Calculated properties

Sm₃Ba₃NaSi₆O₂₀ (Ama2); r²SCAN; mean electron mass: 0.51 m_e